First-principles data

| Compound | Space group | System | Functional | Result |
|---|---|---|---|---|
| ordered InAs0.4Sb0.6 | Imm2 | -4.5% biaxial strain in the (001) plane | BEEF-vdW | total energy per atom referenced to zero strain 26.45 meV/atom; average in-plane normal stress (+ tensile, − compressive) -2.876 GPa |
| Zn3Hg2S2Te3 | Imm2 | +2% uniaxial strain along [100] | r²SCAN+D3(BJ)-ATM | total energy per atom referenced to zero strain 1.964 meV/atom; uniaxial normal stress (compression negative) 1.158 GPa |
| HfBa2S2Se2 | I4/mmm | +1.2% biaxial strain in the (001) plane | DFT-r2SCAN | total energy per atom referenced to zero strain 3.516 meV/atom; average in-plane normal stress (+ tensile, − compressive) 1.578 GPa |
| L12 Ni3Cr | - | +2% uniaxial strain along [001], other dimensions held | MEAM (force field) | total energy per atom referenced to zero strain 3.319 meV/atom; uniaxial normal stress (compression negative) 4.709 GPa |